Relaxed structures from a DFT study of CH3OH adsorbed on Rh(111) precovered with 2.5 Me-amd per nm²

They can include metastable forms and reference structures, such as a clean host or a free molecule. Learned potentials proposed many of the starting structures, and made any amorphous part.

A slab (C17H40N8ORh100), relaxed in rev-vdW-DF2 with the first 50 atoms held:
166
Lattice="13.4753 0 0 -6.7377 11.67 0 0 0 25" pbc="T T F"
Rh 0 1.556 6
Rh 2.695 1.556 6
Rh 5.39 1.556 6
Rh 8.085 1.556 6
Rh 10.78 1.556 6
Rh -1.347 3.89 6
Rh 1.348 3.89 6
Rh 4.043 3.89 6
Rh 6.738 3.89 6
Rh 9.433 3.89 6
Rh -2.695 6.224 6
Rh 0 6.224 6
Rh 2.695 6.224 6
Rh 5.39 6.224 6
Rh 8.085 6.224 6
Rh -4.043 8.558 6
Rh -1.347 8.558 6
Rh 1.348 8.558 6
Rh 4.043 8.558 6
Rh 6.738 8.558 6
Rh -5.39 10.892 6
Rh -2.695 10.892 6
Rh 0 10.892 6
Rh 2.695 10.892 6
Rh 5.39 10.892 6
Rh 1.348 0.778 8.2
Rh 4.043 0.778 8.2
Rh 6.738 0.778 8.2
Rh 9.433 0.778 8.2
Rh 12.128 0.778 8.2
Rh 0 3.112 8.2
Rh 2.695 3.112 8.2
Rh 5.39 3.112 8.2
Rh 8.085 3.112 8.2
Rh 10.78 3.112 8.2
Rh -1.347 5.446 8.2
Rh 1.348 5.446 8.2
Rh 4.043 5.446 8.2
Rh 6.738 5.446 8.2
Rh 9.433 5.446 8.2
Rh -2.695 7.78 8.2
Rh 0 7.78 8.2
Rh 2.695 7.78 8.2
Rh 5.39 7.78 8.2
Rh 8.085 7.78 8.2
Rh -4.043 10.114 8.2
Rh -1.347 10.114 8.2
Rh 1.348 10.114 8.2
Rh 4.043 10.114 8.2
Rh 6.738 10.114 8.2
Rh 1.349 2.336 10.343
Rh 8.087 4.667 10.344
Rh -0.001 9.336 10.345
Rh 5.391 9.336 10.347
Rh 2.698 0.004 10.372
Rh -1.351 2.343 10.378
Rh 6.747 2.323 10.373
Rh 9.421 2.325 10.373
Rh 4.047 2.35 10.376
Rh -2.678 4.654 10.372
Rh 0.004 4.668 10.373
Rh 2.709 4.66 10.371
Rh 5.393 4.666 10.375
Rh -4.038 7.007 10.353
Rh -1.329 6.994 10.373
Rh 1.344 6.99 10.378
Rh 4.054 6.996 10.377
Rh 6.724 6.995 10.377
Rh -2.696 9.35 10.375
Rh 2.693 9.348 10.376
Rh -5.391 9.352 10.38
Rh -6.724 11.666 10.377
Rh -1.362 11.666 10.377
Rh 1.346 11.668 10.377
Rh 4.032 11.665 10.38
Rh 0.011 1.562 12.51
Rh 2.694 1.576 12.506
Rh 5.39 1.556 12.505
Rh 10.806 1.565 12.507
Rh 1.359 3.88 12.505
Rh 6.76 3.886 12.5
Rh 9.428 3.901 12.512
Rh -2.723 6.233 12.513
Rh 2.681 6.239 12.509
Rh 8.094 6.216 12.515
Rh -4.051 8.523 12.517
Rh -1.354 8.549 12.51
Rh 1.337 8.561 12.507
Rh 4.041 8.563 12.51
Rh 6.736 8.555 12.516
Rh -0.018 10.876 12.506
Rh 5.398 10.889 12.51
Rh 8.096 1.552 12.642
Rh -1.344 3.899 12.645
Rh 4.045 3.9 12.646
Rh -0.012 6.222 12.646
Rh -2.699 10.882 12.641
Rh 5.384 6.222 12.651
Rh -5.379 10.89 12.653
Rh 2.696 10.902 12.656
N 8.17 1.425 14.682
N -1.28 4.062 14.677
N 4.102 4.063 14.686
N 5.33 6.047 14.685
N -0.07 6.056 14.684
N -5.178 10.935 14.691
N -2.846 10.878 14.684
N 2.587 11.066 14.698
H 10.87 2.446 14.779
H 2.728 2.489 14.798
H 6.857 3.049 14.785
H 6.208 7.942 14.811
H 0.802 7.954 14.782
H 3.37 9.13 14.825
H -0.788 10.503 14.775
H 6.222 10.746 14.819
H 9.48 5.785 14.876
C 8.805 0.45 15.341
C -0.634 5.031 15.334
C 4.789 5.011 15.334
C -4.007 10.984 15.338
C 7.565 2.515 15.443
C -1.604 10.82 15.449
C 3.433 3.022 15.46
C 11.503 3.043 15.458
C 0.599 7.102 15.453
C 6.024 7.071 15.463
H -4.244 8.031 15.454
C 3.176 9.989 15.489
C 7.07 11.002 15.475
H -2.548 7.508 15.649
H 8.309 3.256 15.791
O 9.492 5.977 15.848
H 7.006 6.716 15.828
H 5.419 0.139 15.859
H 0.142 0.351 15.867
H -1.267 2.341 15.945
H 4.146 2.27 15.851
H 1.574 6.764 15.854
H 4.143 10.278 15.943
C -3.581 7.336 16.006
H 10.846 3.495 16.222
H 6.989 2.145 16.311
H 2.847 3.437 16.3
H 5.416 7.421 16.318
H -0.027 7.479 16.282
H 2.497 9.645 16.29
H -1.654 10.085 16.272
H 7.073 10.287 16.318
C 8.946 0.541 16.847
C 4.976 4.916 16.834
C -0.565 4.957 16.843
C -4.015 11.168 16.841
H 1.946 0.215 17.136
H 5.985 5.246 17.114
H -3.636 7.563 17.082
H 9.866 0.052 17.187
H 8.975 1.585 17.178
H -0.419 3.921 17.173
H 4.843 3.891 17.193
H 0.255 5.559 17.246
H -3.054 11.54 17.209
H -1.511 5.315 17.283
H 8.099 0.05 17.357
H 4.256 5.559 17.369
H -4.231 10.217 17.356

A slab (C17H40N8ORh100), relaxed in rev-vdW-DF2 with the first 50 atoms held:
166
Lattice="13.4753 0 0 -6.7377 11.67 0 0 0 25" pbc="T T F"
Rh 0 1.556 6
Rh 2.695 1.556 6
Rh 5.39 1.556 6
Rh 8.085 1.556 6
Rh 10.78 1.556 6
Rh -1.347 3.89 6
Rh 1.348 3.89 6
Rh 4.043 3.89 6
Rh 6.738 3.89 6
Rh 9.433 3.89 6
Rh -2.695 6.224 6
Rh 0 6.224 6
Rh 2.695 6.224 6
Rh 5.39 6.224 6
Rh 8.085 6.224 6
Rh -4.043 8.558 6
Rh -1.347 8.558 6
Rh 1.348 8.558 6
Rh 4.043 8.558 6
Rh 6.738 8.558 6
Rh -5.39 10.892 6
Rh -2.695 10.892 6
Rh 0 10.892 6
Rh 2.695 10.892 6
Rh 5.39 10.892 6
Rh 1.348 0.778 8.2
Rh 4.043 0.778 8.2
Rh 6.738 0.778 8.2
Rh 9.433 0.778 8.2
Rh 12.128 0.778 8.2
Rh 0 3.112 8.2
Rh 2.695 3.112 8.2
Rh 5.39 3.112 8.2
Rh 8.085 3.112 8.2
Rh 10.78 3.112 8.2
Rh -1.347 5.446 8.2
Rh 1.348 5.446 8.2
Rh 4.043 5.446 8.2
Rh 6.738 5.446 8.2
Rh 9.433 5.446 8.2
Rh -2.695 7.78 8.2
Rh 0 7.78 8.2
Rh 2.695 7.78 8.2
Rh 5.39 7.78 8.2
Rh 8.085 7.78 8.2
Rh -4.043 10.114 8.2
Rh -1.347 10.114 8.2
Rh 1.348 10.114 8.2
Rh 4.043 10.114 8.2
Rh 6.738 10.114 8.2
Rh 1.349 2.336 10.343
Rh 8.087 4.667 10.344
Rh -0.001 9.336 10.345
Rh 5.391 9.336 10.347
Rh 2.698 0.004 10.372
Rh -1.351 2.343 10.378
Rh 6.747 2.323 10.372
Rh 9.42 2.325 10.373
Rh 4.047 2.35 10.376
Rh -2.678 4.654 10.372
Rh 0.004 4.668 10.373
Rh 2.709 4.66 10.371
Rh 5.393 4.666 10.375
Rh -4.038 7.007 10.353
Rh -1.329 6.994 10.373
Rh 1.344 6.99 10.378
Rh 4.054 6.996 10.377
Rh 6.724 6.996 10.377
Rh 2.693 9.348 10.376
Rh -5.391 9.352 10.38
Rh -2.696 9.35 10.375
Rh -6.724 11.666 10.377
Rh -1.362 11.666 10.377
Rh 1.346 11.668 10.377
Rh 4.032 11.665 10.38
Rh 0.01 1.562 12.51
Rh 2.694 1.576 12.506
Rh 5.389 1.556 12.505
Rh 10.806 1.565 12.507
Rh 1.359 3.88 12.505
Rh 6.76 3.886 12.5
Rh 9.428 3.902 12.512
Rh -2.723 6.233 12.513
Rh 2.681 6.239 12.509
Rh 8.094 6.216 12.515
Rh -4.051 8.523 12.517
Rh -1.354 8.549 12.51
Rh 1.337 8.561 12.506
Rh 4.041 8.563 12.51
Rh 6.736 8.555 12.515
Rh -0.018 10.876 12.506
Rh 5.398 10.89 12.51
Rh 8.096 1.552 12.642
Rh -1.344 3.899 12.645
Rh 4.045 3.9 12.646
Rh -0.012 6.222 12.647
Rh -2.699 10.883 12.641
Rh 5.384 6.223 12.651
Rh -5.379 10.89 12.654
Rh 2.695 10.903 12.657
N 8.169 1.426 14.682
N -1.282 4.064 14.677
N 4.101 4.067 14.686
N 5.33 6.05 14.685
N -0.069 6.056 14.685
N -5.178 10.937 14.691
N -2.846 10.88 14.683
N 2.585 11.067 14.698
H 10.881 2.437 14.778
H 2.723 2.496 14.801
H 6.852 3.047 14.786
H 0.831 7.941 14.774
H 6.206 7.946 14.809
H 3.368 9.131 14.826
H -0.792 10.487 14.781
H 6.223 10.733 14.823
H 9.478 5.8 14.874
C 8.804 0.451 15.341
C -0.64 5.035 15.335
C 4.789 5.015 15.335
C -4.007 10.992 15.337
C 7.564 2.517 15.442
H -4.244 8.045 15.446
C -1.605 10.825 15.448
C 3.432 3.026 15.461
C 11.5 3.046 15.459
C 0.602 7.101 15.452
C 6.022 7.076 15.463
C 3.175 9.991 15.489
C 7.07 11.004 15.475
H -2.548 7.526 15.647
H 5.429 0.149 15.839
H 4.145 2.273 15.849
H 8.308 3.261 15.784
O 9.495 5.991 15.845
H 7.004 6.722 15.828
H 0.134 0.356 15.854
H 1.565 6.754 15.875
H 4.143 10.28 15.942
H -1.27 2.356 15.962
C -3.582 7.352 16.001
H 10.83 3.499 16.21
H 6.994 2.148 16.315
H 2.85 3.442 16.304
H 5.414 7.426 16.317
H -0.033 7.5 16.264
H 2.497 9.648 16.292
H -1.662 10.106 16.286
H 7.079 10.299 16.327
C 8.947 0.544 16.846
C 4.973 4.919 16.835
C -0.587 4.966 16.844
C -4.01 11.189 16.839
H 1.93 0.213 17.135
H 5.974 5.268 17.12
H -3.64 7.581 17.077
H 9.867 0.056 17.185
H 8.978 1.589 17.176
H -0.405 3.936 17.177
H 4.86 3.89 17.189
H -3.059 11.598 17.193
H -1.554 5.284 17.269
H 0.201 5.6 17.259
H 8.102 0.054 17.36
H 4.238 5.544 17.37
H -4.189 10.237 17.366

A slab (C17H40N8ORh100), relaxed in rev-vdW-DF2 with the first 50 atoms held:
166
Lattice="13.4753 0 0 -6.7377 11.67 0 0 0 25" pbc="T T F"
Rh 0 1.556 6
Rh 2.695 1.556 6
Rh 5.39 1.556 6
Rh 8.085 1.556 6
Rh 10.78 1.556 6
Rh -1.347 3.89 6
Rh 1.348 3.89 6
Rh 4.043 3.89 6
Rh 6.738 3.89 6
Rh 9.433 3.89 6
Rh -2.695 6.224 6
Rh 0 6.224 6
Rh 2.695 6.224 6
Rh 5.39 6.224 6
Rh 8.085 6.224 6
Rh -4.043 8.558 6
Rh -1.347 8.558 6
Rh 1.348 8.558 6
Rh 4.043 8.558 6
Rh 6.738 8.558 6
Rh -5.39 10.892 6
Rh -2.695 10.892 6
Rh 0 10.892 6
Rh 2.695 10.892 6
Rh 5.39 10.892 6
Rh 1.348 0.778 8.2
Rh 4.043 0.778 8.2
Rh 6.738 0.778 8.2
Rh 9.433 0.778 8.2
Rh 12.128 0.778 8.2
Rh 0 3.112 8.2
Rh 2.695 3.112 8.2
Rh 5.39 3.112 8.2
Rh 8.085 3.112 8.2
Rh 10.78 3.112 8.2
Rh -1.347 5.446 8.2
Rh 1.348 5.446 8.2
Rh 4.043 5.446 8.2
Rh 6.738 5.446 8.2
Rh 9.433 5.446 8.2
Rh -2.695 7.78 8.2
Rh 0 7.78 8.2
Rh 2.695 7.78 8.2
Rh 5.39 7.78 8.2
Rh 8.085 7.78 8.2
Rh -4.043 10.114 8.2
Rh -1.347 10.114 8.2
Rh 1.348 10.114 8.2
Rh 4.043 10.114 8.2
Rh 6.738 10.114 8.2
Rh 1.348 2.336 10.341
Rh 6.741 2.333 10.346
Rh -4.041 7.003 10.342
Rh -2.696 9.337 10.341
Rh 8.09 0.002 10.374
Rh -1.349 2.339 10.365
Rh 4.041 2.344 10.374
Rh 9.431 2.346 10.373
Rh -2.691 4.664 10.38
Rh -0.011 4.667 10.398
Rh 2.692 4.666 10.377
Rh 5.38 4.661 10.377
Rh 8.096 4.664 10.372
Rh -1.337 6.997 10.358
Rh 1.351 6.991 10.403
Rh 4.028 6.996 10.365
Rh 6.734 7.011 10.376
Rh 0.005 9.349 10.375
Rh 2.697 9.348 10.368
Rh 5.404 9.322 10.367
Rh 8.084 9.336 10.373
Rh -6.725 11.659 10.369
Rh -4.051 11.662 10.377
Rh -1.332 11.666 10.38
Rh 4.035 11.663 10.374
Rh 0.002 1.544 12.499
Rh 10.774 1.534 12.502
Rh 2.69 1.556 12.505
Rh 5.394 1.561 12.508
Rh 8.078 1.577 12.512
Rh 1.336 3.867 12.505
Rh 6.742 3.889 12.508
Rh 5.415 6.235 12.502
Rh 8.1 6.232 12.504
Rh -2.711 6.254 12.504
Rh -4.017 8.549 12.509
Rh 1.344 8.543 12.503
Rh -1.361 8.567 12.504
Rh 4.05 8.557 12.496
Rh -2.69 10.888 12.508
Rh 5.377 10.901 12.5
Rh -1.362 3.852 12.642
Rh -0.017 6.238 12.592
Rh 2.717 6.222 12.639
Rh 6.749 8.565 12.646
Rh 2.691 10.884 12.637
Rh 4.045 3.9 12.65
Rh 9.445 3.893 12.651
Rh -5.391 10.889 12.652
Rh 0.008 10.893 12.661
N -1.521 3.698 14.73
N 9.625 3.87 14.709
N 3.917 4.048 14.693
N 2.896 6.143 14.677
N 6.855 8.698 14.686
N -5.474 10.728 14.694
N 0.222 10.89 14.708
N 2.554 10.893 14.681
H 2.029 0.998 14.819
H 4.597 2.08 14.787
H 7.614 4.427 14.821
H -0.88 5.335 14.834
H 5.586 7.041 14.813
H 1.829 7.94 14.778
H 4.604 10.49 14.798
H 0.555 3.447 14.887
O -0.304 6.158 14.866
H -1.834 10.575 14.87
H -2.063 7.279 15.162
C 3.457 5.127 15.337
C 7.514 9.662 15.337
C 1.397 10.998 15.34
H -0.378 2.023 15.408
C -0.357 3.129 15.421
C 10.752 3.603 15.353
C 2.446 7.304 15.435
H -0.508 8.137 15.368
C 3.805 10.915 15.43
C 1.885 0.122 15.474
C 4.439 2.93 15.471
C 8.372 3.943 15.46
C -1.032 7.188 15.55
C 6.291 7.596 15.456
C -1 10.92 15.503
H 10.851 0.275 15.694
H 7.989 2.938 15.72
H 7.066 6.877 15.786
H 3.295 7.925 15.779
H 5.49 0.27 15.852
H 5.416 3.16 15.939
H -3.856 11.505 15.858
H 1.254 0.44 16.325
H 3.733 2.6 16.256
H 1.826 7.019 16.302
H 5.732 7.95 16.342
H 8.473 4.549 16.378
H -0.946 10.252 16.382
H 3.754 10.305 16.351
H -0.272 3.48 16.465
H -1.051 6.973 16.634
C 10.729 3.188 16.81
C 3.571 5.212 16.845
C 7.709 9.54 16.835
C 1.412 11.251 16.835
H 11.314 2.267 16.947
H 9.053 0.125 17.133
H 7.281 0.176 17.14
H 7.822 8.49 17.129
H 9.713 2.996 17.166
H 4.326 4.525 17.238
H 3.844 6.229 17.156
H -4.873 10.08 17.165
H 2.607 4.971 17.325
H 6.846 9.949 17.387
H 1.386 10.307 17.406
H 11.182 3.959 17.455

A slab (C17H40N8ORh100), relaxed in rev-vdW-DF2 with the first 50 atoms held:
166
Lattice="13.4753 0 0 -6.7377 11.67 0 0 0 25" pbc="T T F"
Rh 0 1.556 6
Rh 2.695 1.556 6
Rh 5.39 1.556 6
Rh 8.085 1.556 6
Rh 10.78 1.556 6
Rh -1.347 3.89 6
Rh 1.348 3.89 6
Rh 4.043 3.89 6
Rh 6.738 3.89 6
Rh 9.433 3.89 6
Rh -2.695 6.224 6
Rh 0 6.224 6
Rh 2.695 6.224 6
Rh 5.39 6.224 6
Rh 8.085 6.224 6
Rh -4.043 8.558 6
Rh -1.347 8.558 6
Rh 1.348 8.558 6
Rh 4.043 8.558 6
Rh 6.738 8.558 6
Rh -5.39 10.892 6
Rh -2.695 10.892 6
Rh 0 10.892 6
Rh 2.695 10.892 6
Rh 5.39 10.892 6
Rh 1.348 0.778 8.2
Rh 4.043 0.778 8.2
Rh 6.738 0.778 8.2
Rh 9.433 0.778 8.2
Rh 12.128 0.778 8.2
Rh 0 3.112 8.2
Rh 2.695 3.112 8.2
Rh 5.39 3.112 8.2
Rh 8.085 3.112 8.2
Rh 10.78 3.112 8.2
Rh -1.347 5.446 8.2
Rh 1.348 5.446 8.2
Rh 4.043 5.446 8.2
Rh 6.738 5.446 8.2
Rh 9.433 5.446 8.2
Rh -2.695 7.78 8.2
Rh 0 7.78 8.2
Rh 2.695 7.78 8.2
Rh 5.39 7.78 8.2
Rh 8.085 7.78 8.2
Rh -4.043 10.114 8.2
Rh -1.347 10.114 8.2
Rh 1.348 10.114 8.2
Rh 4.043 10.114 8.2
Rh 6.738 10.114 8.2
Rh 1.349 2.336 10.342
Rh 8.087 4.667 10.345
Rh -0.001 9.336 10.344
Rh 5.391 9.336 10.346
Rh 2.697 0.002 10.376
Rh -1.352 2.344 10.38
Rh 4.046 2.348 10.373
Rh 6.748 2.323 10.372
Rh 9.42 2.326 10.373
Rh -2.678 4.654 10.373
Rh 0.004 4.669 10.372
Rh 2.709 4.66 10.368
Rh 5.392 4.665 10.376
Rh -4.037 7.007 10.352
Rh -1.33 6.994 10.379
Rh 1.345 6.992 10.375
Rh 4.054 6.996 10.374
Rh 6.723 6.994 10.383
Rh -2.695 9.35 10.377
Rh 2.692 9.348 10.376
Rh -5.393 9.352 10.382
Rh -6.725 11.666 10.375
Rh -1.359 11.667 10.372
Rh 1.346 11.668 10.377
Rh 4.033 11.666 10.38
Rh 0.01 1.561 12.508
Rh 2.693 1.576 12.506
Rh 5.39 1.556 12.5
Rh 10.805 1.566 12.508
Rh 1.36 3.879 12.501
Rh 6.76 3.888 12.501
Rh 9.428 3.903 12.512
Rh -2.724 6.232 12.519
Rh 2.683 6.239 12.503
Rh 8.093 6.217 12.518
Rh -4.051 8.525 12.515
Rh -1.352 8.55 12.517
Rh 1.336 8.561 12.507
Rh 4.041 8.563 12.508
Rh 6.735 8.556 12.519
Rh -0.018 10.876 12.505
Rh 5.398 10.889 12.51
Rh 8.096 1.552 12.642
Rh -1.343 3.899 12.648
Rh 4.043 3.896 12.64
Rh -0.009 6.222 12.643
Rh -2.7 10.881 12.638
Rh 5.381 6.22 12.658
Rh -5.375 10.888 12.66
Rh 2.697 10.902 12.653
N 8.159 1.412 14.684
N 4.08 4.033 14.682
N -1.258 4.066 14.683
N 0.02 6.016 14.671
N 5.246 6.055 14.696
N -5.164 10.945 14.699
N -2.832 10.893 14.675
N 2.594 11.065 14.695
H 2.78 2.393 14.769
H 10.8 2.534 14.803
H 6.83 3.023 14.786
H 0.881 7.917 14.801
H 6.06 7.976 14.818
H 3.395 9.137 14.813
H -0.744 11.058 14.767
H 6.251 11.276 14.811
H -2.346 7.449 14.937
C 8.799 0.438 15.341
C -0.54 4.993 15.326
C 4.706 5.014 15.341
C -3.99 10.867 15.34
C 7.526 2.482 15.449
C 3.439 2.967 15.444
C 0.736 7.029 15.44
C -1.588 10.827 15.44
C 11.517 3.051 15.463
C 5.831 7.131 15.489
H -4.546 7.992 15.455
C 3.2 9.994 15.48
C 7.087 11.029 15.488
H 9.228 6.248 15.699
H 1.743 6.682 15.745
H 8.259 3.223 15.825
H -1.269 2.283 15.864
H 4.175 2.253 15.863
O -2.553 7.482 15.903
H -1.423 9.821 15.865
H 4.169 10.292 15.924
H 6.779 6.827 15.969
C -3.954 7.26 16.038
H 6.839 10.072 15.986
H 0.402 0.157 16.253
H 6.938 2.093 16.3
H 2.807 3.359 16.262
H 10.944 3.495 16.297
H 0.165 7.349 16.328
H 5.137 7.5 16.267
H 2.53 9.642 16.287
H -1.569 11.576 16.254
C 8.928 0.517 16.849
C -0.363 4.902 16.825
C -3.954 10.747 16.849
C 4.809 4.951 16.851
H 0.644 5.228 17.115
H -4.198 7.369 17.107
H -3.18 10.029 17.149
H 9.862 0.054 17.187
H 8.921 1.556 17.194
H -0.505 3.88 17.189
H 4.771 3.918 17.211
H 5.748 5.397 17.199
H 3.023 0.047 17.317
H 3.982 5.505 17.329
H -1.089 5.562 17.33
H -4.91 10.404 17.254
H 1.359 11.66 17.348
